DFT results

1. Sc₄CuC₂Sb (space group P-6m2): DFT-r2SCAN magnetic moment at the Cu site 0.06 μ_B
2. Ba₂CaCuFe₂F₁₄ (space group C2/c): r²SCAN+U magnetic moment at the Cu site -0.79 μ_B, magnetic moment at the Fe site 4.06 μ_B
3. Sr2AgZnF8 (space group P-1): DFT-r2SCAN magnetic moment at the Ag site 0.58 μ_B
4. Na2EuSiO4 (space group I-42m): DFT-r2SCAN magnetic moment at the Eu site 6.84 μ_B